Simulation summary

Q: What does r2SCAN+rVV10 give for CsSn2F5 (Fmm2)?
A: The average volume per atom is 19.5 Å3/atom.